Calculated properties

According to DFT (r2SCAN), Hf4RhHg in P4/mmm has a magnetic moment of 0.00 μB/atom.
According to DFT (r2SCAN), Dy3SnC in Pm-3m (remark: 4f moments left out) has a magnetic moment of 0.00 μB/atom.
According to DFT (r2SCAN), NdTiGe in P4/nmm (remark: 4f moments left out; the magnetic order is undecided) has a magnetic moment of 0.55 μB/atom.
At the r2SCAN+rVV10 level, CsCd2I5 in P21/m shows a magnetic moment of 0.00 μB/atom.
At the r2SCAN+U level, KCuO in I4/mmm shows a magnetic moment of 0.00 μB/atom.
At the DFT (r2SCAN) level, RbAg2In9 in I4_1/amd shows a magnetic moment of 0.00 μB/atom.
At the DFT (r2SCAN) level, CaZr2Rh3 in P4/mmm shows a magnetic moment of 0.00 μB/atom.
According to DFT (r2SCAN), Ac2GeO5 in Pnma has a magnetic moment of 0.00 μB/atom.
At the hybrid DFT (HSE06) level, YScO2(O2) in Cm shows a magnetic moment of 0.00 μB/atom.
According to HSEsol, Ag3Se4Cl in C2 has a magnetic moment of 0.00 μB/atom.
According to DFT (r2SCAN), Sn5Te6 in C2/m has a magnetic moment of 0.00 μB/atom.
At the DFT (r2SCAN) level, palladium(IV) oxide in P4_2/mnm shows a magnetic moment of 0.06 μB/atom.
At the HSE06+D3 level, YAgS2 in R3m shows a magnetic moment of 0.00 μB/atom.
According to r2SCAN+U, potassium nickel(IV) periodate in P312 has a magnetic moment of 0.00 μB/atom.
According to DFT (r2SCAN), ScRu6P4 in P-6m2 has a magnetic moment of 0.00 μB/atom.
According to r2SCAN+rVV10, Na2Mg3F8 in Cmcm has a magnetic moment of 0.00 μB/atom.
According to DFT (r2SCAN), Zr5Si3N in P6_3/mcm has a magnetic moment of 0.00 μB/atom.
Measurements on MgFe2O4 (Fd-3m) find a saturation moment per atom of 0.157 μB (spinel, 0 K). At the r2SCAN+U level, spinel magnesium ferrite shows a magnetic moment of 0.00 μB/atom.
According to DFT (r2SCAN), V6Si5 in Ibam has a magnetic moment of 0.12 μB/atom.
According to r2SCAN+U, Ni4Ta2O9 in P-3c1 has a magnetic moment of 0.00 μB/atom.
At the r2SCAN+U level, zinc iron oxide in Imma shows a magnetic moment of 0.00 μB/atom.
According to DFT (r2SCAN), Ti6Ga4N in C222_1 has a magnetic moment of 0.00 μB/atom.
According to DFT-PBEsol, rock salt scandium monosulphide in Fm-3m has a magnetic moment of 0.00 μB/atom.
At the DFT (r2SCAN) level, ZrTa2Al4 in I4/mmm shows a magnetic moment of 0.00 μB/atom.